Computed values

Cu(111) (clean surface), surface Cu atom (bonded to 9 Cu, and to Al of the adsorbate; level with the adsorbate-free surface's top heavy atom; one of 3 alike) beside intact adsorbed AlMe, 1.14 nm⁻² coverage by r2SCAN ΔSCF on r2SCAN+rVV10 geometries (remark: its lab check passed, but had no case like this) => binding energy of the Cu 2p3/2 photoemission line (zero at the Fermi level, calibrated using one measured line) 932.97 eV, XPS chemical shift of Cu 2p3/2 from the substrate component 0.17 eV, Cu 2p3/2 BE shift from the substrate line (initial-state part only) 0.21 eV, ΔBE_final(Cu 2p3/2) vs. substrate peak -0.04 eV